Crystal & Space group & Functional & Remark & Highest optical phonon frequency at Γ [cm-1] \\
\hline
tetragonal Ge2 Ni1 Pd2 Ru1 & #129 & SevenNet-0 (machine-learned potential) & without LO-TO splitting & 306 \\
monoclinic Cu1 Ni1 S2 Se2 & #10 & PBEsol & without LO-TO splitting & 399 \\
tetragonal C2 Ta1 V1 & #123 & PBE & without LO-TO splitting & 676 \\
Li4AlTaO6 & Amm2 & SevenNet-0 (machine-learned potential) & without LO-TO splitting & 824 \\
Ga2Al3As4Sb & R3m & PBEsol & without LO-TO splitting & 374 \\
Hf4AgIn & C2/m & PET-OMAD-S (machine-learned potential) & without LO-TO splitting & 167 \\
tetragonal Al2 Co1 Ni1 & #139 & EAM (force field) & without LO-TO splitting & 375 \\
orthorhombic Be3 O4 Zn1 & #38 & PBE & without LO-TO splitting & 885 \\
tetragonal Cu1 Fe1 & #123 & PBEsol & without LO-TO splitting & 285 \\
monoclinic Co1 Li2 O4 Ti1 & #12 & CHGNet 0.3.0 (machine-learned potential) & without LO-TO splitting & 518 \\
Fe3C2 & I4/mmm & SevenNet-l3i5 (machine-learned potential) & doubtful: it relaxed to a cell whose proportions differ from the given one's by over 8%; without LO-TO splitting & 706 \\
WMoSi4 & C2/m & MACE-MPA-0 (machine-learned potential) & without LO-TO splitting & 400 \\
rhombohedral C2 Nb1 Sc1 & #166 & PBEsol & without LO-TO splitting & 696 \\
hexagonal Co1 Cu1 & #187 & PET-OMat-S (machine-learned potential) & without LO-TO splitting & 262 \\
MnFe2Ni & P4/mmm & PET-OMat-S (machine-learned potential) & without LO-TO splitting & 258 \\
rhombohedral Ag1 F4 La1 & #166 & PBEsol+D3(BJ) & without LO-TO splitting & 410 \\
rhombohedral Au1 In1 Se2 & #160 & PET-OMAD-S (machine-learned potential) & without LO-TO splitting & 211 \\
tetragonal In1 N3 Sc1 Y1 & #107 & SevenNet-0 (machine-learned potential) & without LO-TO splitting & 522 \\
orthorhombic Al1 Co2 Pt1 & #47 & PET-OMat-S (machine-learned potential) & without LO-TO splitting & 311 \\
monoclinic Ag2 O4 Sn1 Zn1 & #12 & MACE-MPA-0 (machine-learned potential) & without LO-TO splitting & 580 \\
monoclinic ordered Mg$_{0.5}$Hg$_{0.5}$I$_{2}$ & #11 & PET-OMAD-S+D3(BJ) (machine-learned potential) & without LO-TO splitting & 298 \\
rhombohedral Cd1 Sn1 Te3 & #160 & PET-OMat-S (machine-learned potential) & without LO-TO splitting & 149 \\
HfZrN2 & P4/mmm & PBE & without LO-TO splitting & 501 \\
hexagonal La1 Y1 & #187 & SevenNet-0 (machine-learned potential) & without LO-TO splitting & 79 \\
orthorhombic Hf1 S4 Sn1 & #74 & PET-OMat-S (machine-learned potential) & without LO-TO splitting & 324 \\
orthorhombic Ga2 In1 Sb3 & #44 & PBEsol & without LO-TO splitting & 214 \\
In2SeS & Pmn21 & PET-OMat-S (machine-learned potential) & doubtful: it relaxed to a cell whose proportions differ from the given one's by over 8%; without LO-TO splitting & 291 \\
PdNi2 & I4/mmm & PBE & without LO-TO splitting & 241 \\
orthorhombic ordered Ga$_{0.8}$Al$_{0.2}$Sb & #44 & PBE & without LO-TO splitting & 304 \\
monoclinic ordered Ta$_{0.5}$Nb$_{0.5}$Ga$_{3}$ & #12 & PET-OMAD-S (machine-learned potential) & without LO-TO splitting & 229 \\
rhombohedral Cu3 In1 O2 & #166 & WC & without LO-TO splitting & 603 \\
monoclinic Fe1 Ni2 Pd2 Pt1 & #5 & EAM (force field) & without LO-TO splitting & 262 \\